Computed values

Formula	Symmetry	Case	Theory	Relaxation volume difference ΔΩ_rel (pair minus sum of isolated defects) [Å^3]	Greatest distance moved by a host atom [Å]	QTAIM atomic charge q(Al) [e]	Shortest aluminum-molybdenum distance [Å]	off-centre shift of aluminum relative to its lattice site [Å]	QTAIM atomic charge q(S) [e]
Mo	Im-3m	substitutional Al-S pair (both on Mo sites), 3.07 Å pair in a 108-site cell, parent sites 3.15 Å apart, 4 host atoms common to both first shells	r2SCAN	0.0	0.06	1.04	2.72	0.08	-1.05